Within G0W0 from r2SCAN, GeSbTe3 (R3m) is found to have a reduction in band dispersion at EF by G₀W₀ corrections to r²SCAN of 0.00 %, an occupied bandwidth from G₀W₀ on top of r²SCAN of 9.65 eV and a Z(EF) from r2SCAN-based G0W0 of 0.722.